Calculations on a (100)-oriented tetragonal In3Sn surface (I4/mmm, #139) (9.4 Å thick film) with optPBE-vdW (remark: doubtful) yield a density of states within about 0.2 eV of the Fermi energy of 0.571 states/eV per atom. Calculations on a (001)-oriented tetragonal Ba4InO surface (I41/a, #88) (13.5 Å thick film) with DFT-r2SCAN yield a density of states within about 0.2 eV of the Fermi energy of 1.039 states/eV per atom. With r2SCAN+D3(BJ), we obtain for a sheet of Ag2BrCl3 (Pm) (3 layers) a density of states within about 0.2 eV of the Fermi energy of 0.832 states/eV per atom. Calculations on a slab model of the (110) surface of Al2NiRh (roughly 12 angstroms thick) with DFT-r2SCAN yield a density of states within about 0.2 eV of the Fermi energy of 0.488 states/eV per atom. Calculations on a (100)-oriented monoclinic Au3Ga2Y surface (C2/m, #12) (22.9 Å thick film) with DFT-PBEsol yield a density of states within about 0.2 eV of the Fermi energy of 0.376 states/eV per atom. With DFT (LDA), we obtain for Sc3GeS2 (P-3m1) a density of states within about 0.2 eV of the Fermi energy of 0.408 states/eV per atom. Calculations on a (100)-oriented perovskite IrO3Sr surface (8.4 Å thick film) with r2SCAN+SOC (remark: doubtful: the cells may differ in a second way, such as a distortion that only some of them made, so their differences needn't come from the stated change) yield a density of states within about 0.2 eV of the Fermi energy of 0.500 states/eV per atom. Calculations on the (010) surface of NbPtSi (Pnma) (9.5 Å film) with HISS yield a density of states within about 0.2 eV of the Fermi energy of 0.460 states/eV per atom. With r2SCAN+SOC, we obtain for a (10-10)-oriented trigonal AuY3Zn2 surface (P-3m1, #164) (13.0 Å thick film) a density of states within about 0.2 eV of the Fermi energy of 0.822 states/eV per atom. Calculations on a (10-10)-oriented trigonal AlNi4ZnZr2 surface (P-3m1, #164) (7.0 Å thick film) with HISS yield a density of states within about 0.2 eV of the Fermi energy of 0.349 states/eV per atom. Calculations on a (010)-oriented orthorhombic Co2Ga5La surface (Immm, #71) (10.2 Å thick film) with DFT-PBEsol yield a density of states within about 0.2 eV of the Fermi energy of 0.566 states/eV per atom. With rVV10, we obtain for a 2D slab of monoclinic ordered Hf0.5Zr0.5Se0.5Te1.5 (Cm, #8) (2-layer-thick film) a density of states within about 0.2 eV of the Fermi energy of 0.206 states/eV per atom. With r2SCAN+SOC, we obtain for a (10-10)-oriented trigonal C3HfNb2 surface (P-3m1, #164) (5.5 Å thick film) a density of states within about 0.2 eV of the Fermi energy of 0.585 states/eV per atom. Calculations on the (110) surface of TiNbCN (I41md) (7.7 Å film) with DFT-PBEsol yield a density of states within about 0.2 eV of the Fermi energy of 0.441 states/eV per atom. Calculations on a (110)-oriented orthorhombic B2Ni3Pd surface (Fmm2, #42) (3.7 Å thick film) with SCAN+rVV10 (remark: doubtful: the cells may differ in a second way, such as a distortion that only some of them made, so their differences needn't come from the stated change) yield a density of states within about 0.2 eV of the Fermi energy of 0.666 states/eV per atom. With WC, we obtain for tetragonal CaScSe2 (P4/mmm, #123) a density of states within about 0.2 eV of the Fermi energy of 0.436 states/eV per atom and an average Fermi velocity of 5.407 10⁵ m/s. With HSE06+D3(BJ), we obtain for rhombohedral STeTi (R-3m, #166) a density of states within about 0.2 eV of the Fermi energy of 0.230 states/eV per atom. With SCAN+rVV10, we obtain for a (111)-oriented cubic AlY3 surface (Pm-3m, #221) (8.2 Å thick film) a density of states within about 0.2 eV of the Fermi energy of 1.158 states/eV per atom. Calculations on the (10-10) surface of La3Pd2CuAl3 (P-62m) (18.8 Å film) with SOGGA yield a density of states within about 0.2 eV of the Fermi energy of 0.688 states/eV per atom. With DFT-r2SCAN, we obtain for a (100)-oriented tetragonal CoNi2W surface (I4/mmm, #139) (3.5 Å thick film) (remark: doubtful: the cells may be in different spin or electronic states, so their differences needn't come from the stated change) a density of states within about 0.2 eV of the Fermi energy of 1.294 states/eV per atom. With DFT-PBEsol, we obtain for a (110)-oriented tetragonal CoMoTa2 surface (P4/mmm, #123) (4.5 Å thick film) a density of states within about 0.2 eV of the Fermi energy of 0.926 states/eV per atom. With DFT-PBEsol, we obtain for tetragonal AlRu2Sc3 (P4/mmm, #123) a density of states within about 0.2 eV of the Fermi energy of 0.503 states/eV per atom, a Hill shear modulus of 60.31 GPa, a modulus of elasticity (Hill average) of 154.9 GPa, an elastic tensor component C11 of 222.4 GPa, an elastic tensor component C12 of 75.23 GPa and an elastic tensor component C13 of 84.51 GPa. With DFT-r2SCAN, we obtain for a slab model of the (001) surface of In5Ir2 (around 11 angstroms thick, outermost indium swapped out for lanthanum) a density of states within about 0.2 eV of the Fermi energy of 0.351 states/eV per atom. With DFT-r2SCAN, we obtain for a (110)-oriented tetragonal Ag3AlAu4 surface (P4/mmm, #123) (8.4 Å thick film) a density of states within about 0.2 eV of the Fermi energy of 0.266 states/eV per atom. With BEEF-vdW, we obtain for a (100)-oriented tetragonal Ga5Mn2 surface (P4/mbm, #127) (8.7 Å thick film) a density of states within about 0.2 eV of the Fermi energy of 0.546 states/eV per atom, a spin polarisation near the Fermi level of -19.76 % and a maximum local spin moment of 3.207 μ_B. With HISS+SOC, we obtain for tetragonal Pt2SnY2 (P4/mbm, #127) a density of states within about 0.2 eV of the Fermi energy of 0.363 states/eV per atom. Calculations on a (10-10)-oriented hexagonal Al6Ge2Rh surface (P-62m, #189) (11.6 Å thick film) with DFT (LDA) yield a density of states within about 0.2 eV of the Fermi energy of 0.332 states/eV per atom. With DFT-HSE06, we obtain for a (110) film of MnNi3Ga (about 8 Å thick (on the ordered crystal's own axes), with Pd for the outermost Ni) a density of states within about 0.2 eV of the Fermi energy of 0.283 states/eV per atom, a spin polarisation near the Fermi level of -7.07 % and a maximum local spin moment of 4.130 μ_B. With MS-B86bl, we obtain for a 2D slab of tetragonal Nb5Se2 (I4/mmm, #139) (1-layer-thick film) a density of states within about 0.2 eV of the Fermi energy of 0.778 states/eV per atom. With HISS+SOC, we obtain for the (11-20) surface of TaVMoC2 (R3m) (6.0 Å film) a density of states within about 0.2 eV of the Fermi energy of 0.298 states/eV per atom. Calculations on a (110)-oriented tetragonal IrNi4Sc5 surface (P4/mmm, #123) (4.4 Å thick film) with vdW-DF2 (remark: doubtful) yield a density of states within about 0.2 eV of the Fermi energy of 0.811 states/eV per atom. Calculations on a (110)-oriented cubic CuIrPdTi surface (F-43m, #216) (8.5 Å thick film) with rev-vdW-DF2 yield a density of states within about 0.2 eV of the Fermi energy of 0.522 states/eV per atom.